Computed values

According to r2SCAN+rVV10, CdCN2 (P-6m2) has a density of 4.92 g/cm³ and a cohesive energy of 4.61 eV/atom. According to r2SCAN, Ca3BN3 (P4/mmm) has a shear modulus of 31 GPa and a Young's modulus of 82 GPa.